Task: estimate the r2SCAN meta-GGA result for Y2NiPd3Al4 (space group P-4m2).
Answer: mean Bader basin volume (Y) 16.0 Å³, mean Bader basin volume (Ni) 20.8 Å³, mean Bader basin volume (Pd) 30.0 Å³ and mean Bader basin volume (Al) 9.2 Å³

Q: What does r2SCAN meta-GGA give for Dy2Ru3Ge5 (space group Ibam)?
A: The unscreened plasma energy of free electrons is 1.56 eV, the least unscreened plasma energy over polarisations is 0.86 eV, the lowest plasmon is 18.51 eV, the sunlight absorbed by an opaque piece is 52 %, the daylight through a 10 nm film is 26 % and the width of hyperbolic range is 0.00 eV.

Task: estimate the r2SCAN meta-GGA result for B3NbTi (space group Cmcm, orthorhombic).
Answer: absorption of a small sphere in water (400 to 700 nm) 13 μm²/μm³ and absorption of a small sphere in water (700 to 1350 nm) 4.8 μm²/μm³

Task: estimate the r2SCAN + spin-orbit coupling result for C26H32N4O8Zn (space group P-1).
Answer: valence spin splitting 0.00 meV, valence spin splitting coefficient α 0.00 eV Å, conduction spin splitting 0.00 meV and conduction spin splitting coefficient α 0.00 eV Å

Task: estimate the r2SCAN meta-GGA result for AuHfPd (space group P4/nmm, tetragonal).
Answer: states at the Fermi level per eV per atom of its element (Hf 5d) 0.47, states at the Fermi level per eV per atom of its element (Pd 4d) 0.093 and states at the Fermi level per eV per atom of its element (Au 5d) 0.035

Q: What does r2SCAN+rVV10 give for I8Na2Tc (space group C2/m, monoclinic)?
A: The mean electron effective mass is 13.00 electron masses.

Task: estimate the r2SCAN+rVV10 result for GaSY3 (space group Cmcm, orthorhombic).
Answer: field gradient Vzz (Ga) 3.45 ×10²¹ V/m², field gradient's asymmetry (Ga) 0.23, quadrupole coupling size (Ga) 14.3 MHz, highest NQR line (Ga) 7.20 MHz, field gradient Vzz (S) -1.78 ×10²¹ V/m² and field gradient's asymmetry (S) 0.65

Q: What does r2SCAN meta-GGA give for Ga2Mg5Sr (space group Immm, orthorhombic)?
A: The elastic constant (C11) is 70.0 GPa, the elastic constant (C12) is 21.5 GPa, the elastic constant (C13) is 29.2 GPa, the elastic constant (C22) is 95.0 GPa, the elastic constant (C23) is 13.2 GPa and the elastic constant (C33) is 77.1 GPa.

Task: estimate the r2SCAN+U result for Ba2H6MnO6 (space group P2_1/c, monoclinic).
Answer: formation energy -1.84 eV per atom

Task: estimate the r2SCAN+rVV10 result for InRaSb (space group Pnma, orthorhombic).
Answer: resistivity times mean free path along worst axis 742 ×10⁻¹⁶ Ω m²

Task: estimate the r2SCAN meta-GGA result for Au2BaCaZn2 (space group P-3m1, trigonal).
Answer: resistivity times mean free path along worst axis 38.0 ×10⁻¹⁶ Ω m²

Task: estimate the r2SCAN meta-GGA result for Al3NbZr4 (space group P4/mmm, tetragonal).
Answer: field gradient Vzz (Zr) -2.83 ×10²¹ V/m², field gradient's asymmetry (Zr) 0.54, quadrupole coupling size (Zr) 12.0 MHz, highest NQR line (Zr) 3.43 MHz, field gradient Vzz (Nb) 7.02 ×10²¹ V/m² and field gradient's asymmetry (Nb) 0.00

Task: estimate the r2SCAN meta-GGA result for half-Heusler MnPdSb.
Answer: electrons per atom (filled shells, Sb 5p) 3.8 and band centre from the Fermi level (filled shells, Sb 5p) -3.39 eV

Task: estimate the HSE06 hybrid DFT result for Ca2N4SrW (space group Pmn2_1, orthorhombic).
Answer: calculated least direct gap 3.76 eV, calculated band gap with spin-orbit coupling 3.73 eV and calculated least direct gap with spin-orbit coupling 3.76 eV

Q: What does r2SCAN+rVV10 give for Cl2OSi (space group P-1, triclinic)?
A: The distance to the next valence band is 0.01 eV.

Task: estimate the r2SCAN meta-GGA result for CuF5Y (space group C2/c, monoclinic).
Answer: shear modulus 31.0 GPa, Young's modulus 82.7 GPa, Poisson ratio 0.34, density 4.07 g/cm³, hydrostatic bulk modulus 80.7 GPa and universal anisotropy index 3.9

Q: What does r2SCAN meta-GGA give for YAg6Al4 (space group P-6m2)?
A: The absorption of a small sphere in water (400 to 700 nm) is 18 μm²/μm³ and the absorption of a small sphere in water (700 to 1350 nm) is 4.7 μm²/μm³.

Task: estimate the r2SCAN meta-GGA result for PdSnY2 (space group P2_1/m, monoclinic).
Answer: interband ε2 (0.5 eV) 34, interband ε2 (0.75 eV) 28, interband ε2 (1 eV) 36, interband ε2 (1.25 eV) 28, interband ε2 (1.5 eV) 24 and interband ε2 (2 eV) 17

Q: What does r2SCAN+rVV10 give for the 121Sb Mössbauer spectrum of PSb2Sn4 (space group R-3m, rhombohedral)?
A: The isomer shift against InSb (Sb) is -0.75 mm/s, the quadrupole coupling (Sb) is -1.24 mm/s, the field gradient Vzz (Sb) is 2.84 ×10²¹ V/m² and the field gradient's asymmetry (Sb) is 0.00.

Q: What does r2SCAN meta-GGA give for Al4Ir2LaRu (space group R-3m, rhombohedral)?
A: The field gradient Vzz (La) is -3.09 ×10²¹ V/m², the field gradient's asymmetry (La) is 0.00, the quadrupole coupling size (La) is 15.4 MHz, the highest NQR line (La) is 3.29 MHz, the field gradient Vzz (Ru) is -2.26 ×10²¹ V/m² and the field gradient's asymmetry (Ru) is 0.00.

Q: What does r2SCAN meta-GGA give for ScZn2Zr6 (space group C2/m, monoclinic)?
A: The mean Bader charge (Sc) is 1.33 e, the mean Bader charge (Zr) is 0.27 e and the mean Bader charge (Zn) is -1.48 e.

Q: What does r2SCAN meta-GGA give for EuLi2Se4Si (space group I-42m, tetragonal)?
A: The energy above hull is 4 meV/atom, the cohesive energy is 3.88 eV/atom and the density is 4.55 g/cm³.

Task: estimate the r2SCAN+rVV10 result for Cl8Cu2KV (space group P-1, triclinic).
Answer: mean Bader basin volume (K) 21.8 Å³, mean Bader basin volume (Cu) 13.0 Å³, mean Bader basin volume (V) 8.4 Å³ and mean Bader basin volume (Cl) 28.4 Å³

Q: What does r2SCAN shifted to the HSE06 gap give for As3LaZn3 (space group Ama2, orthorhombic)?
A: The calculated onset above band gap is 0.83 eV, the onset of direct absorption at 10 per μm is 2.08 eV, the direct absorption at 589 nm is 11 per μm and the efficiency of an ideal solar cell 0.5 μm thick by direct absorption is 10.1 %.

Task: estimate the r2SCAN+rVV10 result for CrMnNa2Te4 (space group P2/m, monoclinic).
Answer: formation energy -0.72 eV per atom

Q: What does r2SCAN meta-GGA give for Y3Zn8In (space group R3m)?
A: The reflectance (450 nm) is 62 %, the reflectance (550 nm) is 70 %, the reflectance (633 nm) is 71 % and the reflectance (650 nm) is 71 %.

Q: What does r2SCAN+rVV10 give for MnC6O2N6H8 (space group C2/m, monoclinic)?
A: The mean Bader charge (Mn) is 1.62 e, the mean Bader charge (C) is 1.33 e, the mean Bader charge (O) is -1.21 e, the mean Bader charge (N) is -1.45 e and the mean Bader charge (H) is 0.19 e.

Task: estimate the r2SCAN meta-GGA result for Ag5CaO6Sb (space group P-31c, trigonal).
Answer: elastic constant (C11) 145 GPa, elastic constant (C12) 95.1 GPa, elastic constant (C13) 76.8 GPa, elastic constant (C33) 242 GPa, elastic constant (C44) 15.2 GPa and elastic constant (C15) 1.2 GPa

Q: What does r2SCAN meta-GGA give for BaS6Y4 (space group Cmcm, orthorhombic)?
A: The nearest neighbours (Y–S) is 2.65 Å and the nearest neighbours (Ba–S) is 3.07 Å.

Q: What does r2SCAN meta-GGA give for Au6ZnSb (space group C2/m)?
A: The states at the Fermi level is 0.29 per eV per atom.

Q: What does r2SCAN meta-GGA give for AsZnZr2 (space group P2_1/m, monoclinic)?
A: The quadrupole coupling size (As) is 31.4 MHz and the highest NQR line (As) is 17.5 MHz.

Task: estimate the r2SCAN meta-GGA result for H4KO5Sb (space group P-1, triclinic).
Answer: mean electron effective mass 0.49 electron masses